Computed values

[r²SCAN+rVV10] P63/mmc Zr(0001) on P6/mmm HfB2(0001): work of separation = 8.32 J/m², shortest distance across = 2.52 Å, contact potential = -1.80 eV
[r²SCAN+rVV10] LiF(100)/Bi2GeO5(110) interface: work of separation = 0.473 J/m², shortest distance across = 2.02 Å, interface dipole = 0.732 eV
[r²SCAN+rVV10] TiTe2(0001)/YOF(0001) interface: shortest distance across = 3.43 Å, interface dipole = -0.214 eV
[r²SCAN+rVV10] YAlO3(100)/La2Hf2O7(110) interface, fit 2: work of separation = 1.26 J/m², shortest distance across = 1.96 Å, interface dipole = 0.533 eV
[r²SCAN+rVV10] KI(110)/ZnAl2S4(110) interface, fit 2: work of separation = 0.314 J/m², shortest distance across = 2.75 Å, interface dipole = -0.954 eV
[r²SCAN+rVV10] P-4m2 AlInP2(100) [zincblende (110)] on P42/mnm GeO2(110): work of separation = 1.05 J/m², shortest distance across = 1.72 Å, interface dipole = -1.15 eV
[r²SCAN+rVV10 with HSE06 band edges] Pt(001) on ZrSiO4(101) (zircon structure): electron barrier = 3.55 eV
[HSE06 with spin–orbit coupling] In0.375Ga0.625As0.8125Sb0.1875/Al0.5625Ga0.4375As0.375Sb0.625 (substrate: InP(001)): electron barrier from the first layer into the second = 0.948 eV, hole barrier from the first layer into the second = -0.0837 eV, computed first layer's gap = 0.505 eV, computed second layer's gap = 1.37 eV
[r²SCAN+rVV10] GaAs(100)/Cu2ZnSnSe4(001) interface, fit 2: work of separation = 1.48 J/m², shortest distance across = 2.33 Å, interface dipole = 0.284 eV
[r²SCAN+rVV10 with HSE06 band edges] AlN(11-20)/cubic ZrO2(110) heterointerface, fit 3: valence offset (film less substrate) = 1.38 eV, conduction offset (film less substrate) = 2.03 eV
[r²SCAN+rVV10] F-43m GaSb(111)A on R-3m Bi4Te3(10-14): work of separation = 0.864 J/m², shortest distance across = 2.71 Å, interface dipole = 0.210 eV
[HSE06 with spin–orbit coupling] GaSb0.5625As0.4375/Al0.875In0.125As (substrate: InP(001)): electron barrier from the first layer into the second = 0.171 eV, hole barrier from the first layer into the second = 0.815 eV, computed first layer's gap = 0.693 eV, computed second layer's gap = 1.68 eV